Calculated properties

tetragonal VNbO₄ (I4̄m2), S dopant on an O site (S_O) (next to 1 Nb and 2 V), 1 out of 20 by HSE06 -> net spin magnetization integrated over the cell 10 Bohr magnetons, largest atomic spin magnetic moment 1.630 Bohr magnetons
ZrCl2I2 (P2/c), neutral Cu interstitial, 30-atom cell by HSEsol (remark: doubtful) -> net spin magnetization integrated over the cell 1 Bohr magnetons
tetragonal sodium tetraiodoaluminate (I4̄), Si dopant on an Al site (Si_Al), 1 out of 8 by PBEsol -> net spin magnetization integrated over the cell 1 Bohr magnetons, largest atomic spin magnetic moment 0.238 Bohr magnetons
rhombohedral cadmium metastannate (R32), Ag dopant on a Cd site (Ag_Cd), 1 out of 6 by rSCAN -> net spin magnetization integrated over the cell 1 Bohr magnetons, largest atomic spin magnetic moment 0.397 Bohr magnetons
monoclinic CdSnZnO₃ (P2₁/m), Cu dopant on a Zn site (Cu_Zn), 1 out of 4 by rVV10 -> net spin magnetization integrated over the cell 1 Bohr magnetons, largest atomic spin magnetic moment 0.552 Bohr magnetons
LiLuC2O6 (R-3), Hg substituting for Li, 1 in 4 by MGGAC -> net spin magnetization integrated over the cell 0.998 Bohr magnetons, largest atomic spin magnetic moment 0.481 Bohr magnetons
Sr3Sn2O7 (Cmcm), Mn substituting for Sn, 1 in 8 by LDA+U -> net spin magnetization integrated over the cell 3 Bohr magnetons, largest atomic spin magnetic moment 3.026 Bohr magnetons
tetragonal YGaAl₆N₈ (P4̄2m), neutral N-site vacancy (V_N) (next to 3 Al and 1 Ga), 32-atom supercell by OFR2 (remark: doubtful: the moment doesn't fit the electron count, so bands are partly filled on this k-mesh) -> net spin magnetization integrated over the cell 0.787 Bohr magnetons, largest atomic spin magnetic moment 0.074 Bohr magnetons